Crystal	Case	Theory	Remark	Result
bare α-Al2O3 (0001) substrate	Si atom (in Br3Si; bonded to 3 Br, and to 3 O and Al of the surface) of reacted SiBr4 (split into Br3Si (on Al and O) and Br (on Al)), adsorbate coverage of 0.73 per nm²	PBEsol ΔSCF on r2SCAN+rVV10 geometries	not checked against measurements; other products may be lower	shift in Si 2p3/2 core ionisation energy relative to silicon attached to 4 Br in SiBr4 gas -0.97 eV
bare C54-TiSi2(001)	Si atom (bonded to N and 3 C; one of 2 alike) of intact adsorbed SiMe3(NHSiMe3), coverage 0.64 per nm²	r2SCAN ΔSCF on r2SCAN+rVV10 geometries	not checked against measurements; the thin slab distorts; the surface is metastable, as it has a lower form; a bond of the surface opens; the hole is probably overscreened in this small cell	core-level Si 2p3/2 binding-energy shift (relative to Si bonded to N and 3 C in gaseous SiMe3(NHSiMe3), after adding the adsorbate-free surface's work function) -0.43 eV; final-state (screening) part of the Si 2p3/2 shift (relative to Si bonded to N and 3 C in gaseous SiMe3(NHSiMe3), after adding the adsorbate-free surface's work function) -1.37 eV
bare Ir(111)	Si atom (in C4H13NSi2; bonded to N and 2 C, and to Ir of the surface; one of 2 alike) of reacted SiMe3(NHSiMe3) (split into C4H13NSi2 (on Ir) and 2 × CH3 (on Ir)), coverage 0.98 per nm²	RPBE ΔSCF on r2SCAN+rVV10 geometries	not checked against measurements; other products may be lower	core-level Si 2p3/2 binding-energy shift (relative to Si bonded to N and 3 C in gaseous SiMe3(NHSiMe3), after adding the adsorbate-free surface's work function) -0.15 eV
adsorbate-free Ru (0001) facet	Si atom (bonded to F and 3 C) of intact adsorbed SiMe3F, adsorbate coverage of 0.99 per nm²	PBEsol ΔSCF on r2SCAN+rVV10 geometries	not checked against measurements; at best metastable, as a reacted form is lower; the hole is probably overscreened in this small cell	core-level Si 2p3/2 binding-energy shift (relative to Si bonded to F and 3 C in gaseous SiMe3F, after adding the adsorbate-free surface's work function) -0.53 eV
unpassivated silicon (100) in the p(2×2) tilted-dimer structure	Si atom (in C4H13N2Si; bonded to H and 2 N, and to Si of the surface) of reacted SiH(NMe2)3 (split into C4H13N2Si (on Si) and C2H6N (on Si)), adsorbate coverage of 0.85 per nm²	HSE06 ΔSCF on r2SCAN+rVV10 geometries	not checked against measurements; other products may be lower	core-level Si 2p3/2 binding-energy shift (relative to Si bonded to H and 3 N in gaseous SiH(NMe2)3) 0.08 eV
clean RuAl(110) surface	Si atom (bonded to H and 3 Cl) of intact adsorbed SiHCl3, adsorbate coverage of 1.00 per nm²	RPBE ΔSCF on r2SCAN+rVV10 geometries	not checked against measurements; at best metastable, as a reacted form is lower	vacuum-referenced Si 2p3/2 BE shift (WF of the adsorbate-free surface added) from Si coordinated to H and 3 Cl in SiHCl3 vapor -1.95 eV
α-cristobalite SiO2(101) with 4.9 single silanols per nm²	Si atom (in C8H11O2Si; bonded to 2 O and C, and to O of the surface) of the adsorbed product of the step O-H* + SiPh(OMe)3 → O-SiPh(OMe)2* + MeOH, coverage 0.61 per nm²	r2SCAN ΔSCF on r2SCAN+rVV10 geometries	not checked against measurements; the product may have lower forms	core-level Si 2p3/2 binding-energy shift (relative to Si bonded to 3 O and C in gaseous SiPh(OMe)3) 0.76 eV; initial-state part of the Si 2p3/2 shift (relative to Si bonded to 3 O and C in gaseous SiPh(OMe)3) 1.38 eV; final-state (screening) part of the Si 2p3/2 shift (relative to Si bonded to 3 O and C in gaseous SiPh(OMe)3) -0.62 eV
uncovered, distorted (100) face of TaN in its cubic phase	Si atom (in SiH2; bonded to 2 H, and to N and 2 Ta of the surface) of reacted trisilylamine (split into SiH2 (on N and Ta), 3 × H (on Ta) and H4NSi2 (on N and Ta)), adsorbate coverage of 0.65 per nm²	RPBE ΔSCF on r2SCAN+rVV10 geometries	not checked against measurements; the thin slab distorts; the surface is metastable, as it has a lower form; the slab is probably too thin, so it may be 0.4 eV off; other products may be lower	Si 2p3/2 binding energy shift relative to Si bonded to 3 H and N in gas-phase SiH3(NSi2H6), with the work function of the adsorbate-free surface added -3.58 eV